formula & case & functional & remark & C_Q(¹⁷O) [MHz] & electric field gradient asymmetry parameter \\
\hline
amorphous InGaZnO4 & O atom (bonded to 3 In and 1 Zn; 3.93 Å from the defect) at interstitial H (charge -1; as H on metal; nearest metals Zn at 1.6 Å, Ga at 1.8 Å, Ga at 2.7 Å, In at 3.1 Å and Ga at 3.3 Å) & r2SCAN & such values missed their lab check; a learned potential made the glass; usually not the lowest form at this charge & -2.97 & 0.89 \\